Computed values

Task: estimate the MACE-MPA-0+D3(BJ) (machine-learned potential) result for Y2Ga2AlInN6 [P1].
Answer: volume 14 Å³/atom